Simulation summary

Fe7As in Im-3m, transition: Curie | r2SCAN linear response, mean field | T_C^MFA (linear response) 2461 K
CoRuP in Pnma, transition: Curie | r2SCAN linear response | T_C^MFA (linear response) 669 K | Weiss temperature from linear-response exchange parameters 669 K | magnon bandwidth from linear-response theory 319 meV | spin-wave stiffness D from linear response 520 meV Å²
Mn2Ni6H in Fm-3m, transition: Curie | PBE linear response, mean field | T_C^MFA (linear response) 982 K
HfMnSb2 in P-3m1, transition: Curie | r2SCAN linear response, mean field | T_C^MFA (linear response) 470 K
VFe2Ru in F-43m, transition: Curie | PBE linear response, mean field | T_C^MFA (linear response) 1400 K
W2MoO2Br11 in P1, transition: Curie | r2SCAN linear response | T_C^MFA (linear response) 560 K | magnon bandwidth from linear-response theory 121 meV
Fe7Ge in Im-3m, transition: Curie | PBE linear response, mean field | T_C^MFA (linear response) 1526 K
Ac2NiMnO6 in R-3, transition: Curie | PBE+U linear response, mean field | T_C^MFA (linear response) 565 K